Calculated properties

r2SCAN-D4//ωB97X-D3(BJ) run on the gas-phase dissociative ionization e⁻ + In(OH)(Me-amd)2 → In(OH)(Me-amd)⁺ + Me-amd + 2 e⁻, Me-amd: N,N'-dimethylacetamidinato (remark: not checked against measurements) finished: thermochemical threshold Eth(0 K) = 9.26 eV
r2SCAN+rVV10//rev-vdW-DF2 run on Ru(dmbd)(CO)₃(ads) → Ru(CH₃C(CH₂)C(CH₂)CH₂)(CO)₃(ads) + H(ads) on Ru(101̄5) bearing 5.9 CO per square nanometre, 1.69 nm² cell, dmbd: 2,3-dimethylbutadiene (remark: the same calculation in rev-vdW-DF2 missed its lab check on clean surfaces' barriers; the clean surface was searched harder than the layer) finished: TS energy shift, covered minus clean surface, gas-referenced = 0.36 eV
transition-state theory on r2SCAN+rVV10 run on α-cristobalite SiO2(101) with 4.9 single silanols per nm², reaction O-TiBr3* + H2O → O-TiBr2(OH)* + HBr (co-reactant's ligand exchange; following O-H* + TiBr4 → O-TiBr3* + HBr; the grafted Ti is bonded to one O of the surface), 1.63 nm² cell (remark: this method missed its lab check on barriers; the products lie above the transition state) finished: log10 of the gas-surface reaction rate per available site (s⁻¹) at a reactant partial pressure of 1 Torr and 200 °C = 3.1, log10 of the gas-surface reaction rate per available site (s⁻¹) at a reactant partial pressure of 1 Torr and 300 °C = 2.6, log10 of the gas-surface reaction rate per available site (s⁻¹) at a reactant partial pressure of 1 Torr and 400 °C = 2.3, log10 of the rate constant (s⁻¹) for reaction from the adsorbed state at 100 °C = 2.1, log10 of the rate constant (s⁻¹) for reaction from the adsorbed state at 200 °C = 4.1, log10 of the rate constant (s⁻¹) for reaction from the adsorbed state at 300 °C = 5.5
HSE06 run on ZnTe in F-43m, Ti on Zn's site, in its lowest form at each charge (remark: not checked against measurements) finished: change in defect formation energy at -1.5% volumetric strain under hydrostatic deformation, charge state +1, Fermi level at the VBM = 57 meV, change in defect formation energy at +1.5% volumetric strain under hydrostatic deformation, charge state +1, Fermi level at the VBM = -54 meV, ΔEf at -2% biaxial strain in the (001) plane, lowest-energy defect orientation, q = +1, EF = E_VBM = 98 meV, ΔEf at +2% biaxial strain in the (001) plane, lowest-energy defect orientation, q = +1, EF = E_VBM = 9 meV, strain-induced shift in formation energy for the lowest-energy defect orientation, uniaxial stress along [110], -1% strain, q = +1, EF = E_VBM = 58 meV, strain-induced shift in formation energy for the lowest-energy defect orientation, uniaxial stress along [110], +1% strain, q = +1, EF = E_VBM = 4 meV
HSE06 run on diamond cubic silicon, (Au_{Si}–Feᵢ) defect complex, charge +1, spin 1, about Cs symmetry, nucleus: Si with 3 Si at 2.34 to 2.35 Å, 1 Au at 2.48 Å and 1 Fe at 2.85 Å, 2.85 Å from the atom with the most spin (remark: may be spin-contaminated) finished: net unpaired spin inside the atomic Voronoi polyhedron = -0.225 electrons, PAW-sphere s spin population of the atom = -0.009 electrons, integrated p spin density inside the atomic PAW sphere = -0.091 electrons
r2SCAN run on diffusion of the pair of substitutional Sn and a vacancy on Si sites along the (011) twin boundary in C54 TiSi2, with a the shortest axis and c the longest (remark: not checked against measurements) finished: migration energy barrier in the [100] direction = 1.71 eV, migration energy barrier in the [011̄] direction = 1.66 eV, minimum migration barrier over directions, relative to the bulk value = 0.86 eV, migration barrier in the easiest direction minus the bulk's, plus the segregation energy = -0.12 eV
ωB97M-V/C-PCM//B3LYP-D4 run on HF-assisted H₂O₂ oxidation of the Si–H bond in Si(SiH₃)₂(OH)-H in water (Si cluster model), 3 further explicit waters, etchant at 1 mol/L, its parts already together, an alternative to the lowest path found, multistep oxidation (remark: this method missed its lab check) finished: ΔG‡ at 25 °C (maximum rise in G from the reactants or any prior minimum) = 120.8 kJ mol⁻¹
HSE06 run on rutile SnO2 in P42/mnm, Ru on Sn's site, charge 0, spin 1, about D2h symmetry, nucleus: O with 3 Sn at 2.05 to 2.06 Å, 3.81 Å from the atom with the most spin, mean of 4 alike finished: smallest-magnitude principal value of the ¹⁷O hyperfine tensor = -0.39 MHz, intermediate-magnitude principal value of the ¹⁷O hyperfine tensor = -0.63 MHz, largest-magnitude principal value of the ¹⁷O hyperfine tensor = -1.52 MHz, A_iso^core(¹⁷O) = 0.10 MHz
r2SCAN run on amorphous oxide with a metal composition of In:Ga:Zn = 5:1:6, H atom (neighbours Zn at 1.73 Å (which has 3 O), Zn at 1.74 Å (3 O), Zn at 1.95 Å (3 O); nearest O at 2.74 and 2.81 Å) at an O vacancy holding two H (charge 0; as two H on metals; the missing O was bonded to 4 Zn; nearest metals Zn at 1.9 Å, Zn at 1.9 Å, Zn at 1.9 Å, Zn at 2.2 Å and Ga at 3.5 Å) (remark: such values missed their lab check, which had only other elements; a learned potential made the glass) finished: quadrupolar coupling C_Q(²H) = -0.042 MHz, asymmetry ηQ of the quadrupole coupling tensor = 0.65
r2SCAN run on corundum (alumina), (Mg_{Al}–N_{O}) defect complex, in its lowest form at each charge (remark: not checked against measurements) finished: relaxation volume of the defect with charge +1, electron chemical potential at the VBM = 8.5 Å^3, ΔV_rel (q = +1, EF = EC) = 16.5 Å^3
rev-vdW-DF2 run on SiH₃SiH₂SiH₂(ads) on TaSi₂(101̄2) with Si termination and a precoverage of 11.8 Si/nm², 1.53 nm² cell (remark: this method missed its lab check on clean surfaces) finished: formation energy relative to SiH₄(g) and H₂(g) = -1.07 eV
HSE06 run on wurtzite beryllium oxide in P6₃mc, (F_{O}–Li_{Be}) defect complex, in its lowest form at each charge (remark: not checked against measurements) finished: relaxation volume of the defect with charge +1, electron chemical potential at the VBM = 6.6 Å^3, ΔV_rel (q = +1, EF = EC) = 14.6 Å^3, sensitivity of the defect formation energy to biaxial tensile strain in the (001) plane, charge state +1, electron chemical potential at the VBM = -146 meV/%, strain derivative of the defect formation energy for uniaxial stress along [100] (tensile strain positive), charge state +1, EF at the VBM, minimum over defect orientations = -61 meV/%, formation energy change per unit tensile strain under [100] uniaxial stress, highest value over orientations, q = +1, EF at the valence band maximum = -52 meV/%